Calculated properties

Ba2CaRh (space group C2/m), spin-orbit: if heavy; DFT-r2SCAN; Allen-Dynes logarithmic average frequency ω_ln (r2SCAN, any SOC correction included): 6.5 meV; product λ⟨ω²⟩ of EPC constant and mean square phonon frequency: 18.2 meV²
Sc8N5 (space group #166), spin-orbit: if heavy; DFT-r2SCAN; Allen-Dynes logarithmic average frequency ω_ln (r2SCAN, any SOC correction included): 37.0 meV; λ⟨ω²⟩ (r2SCAN, with any SOC correction): 485 meV²